r2SCAN+rVV10 run on Ge(110), with one H on each top Ge atom, etch step (*Ge)(*GeH)2Ge• + PF5(g) → (*Ge)(*GeH)2GeF + PF4(g) (the dangling bond taking F from PF5), 1.36 nm² cell finished: Ge-F distance at the transition state (a bond that the reaction forms) = 2.04 Å, fluorine–phosphorus separation in the transition state for the bond that breaks = 1.90 Å